Simulation summary

At the rev-vdW-DF2 level, breakdown of Hf(HBr)(NH2)Br3 already adsorbed on Hf/N-terminated HfN(100) into Hf(NH2)Br3* and HBr* (remark: freeing the products takes more than this barrier; a reactant or product has no intact minimum) shows a Hf–Br distance in the transition state, breaking bond of 4.37 Å, an absolute value of the transition-state imaginary frequency, frozen slab of 11 1/cm, a net charge on the adsorbate at the saddle point (Bader partitioning) of -0.83 e and a ZPE correction to Ea,fwd of 0.00 eV.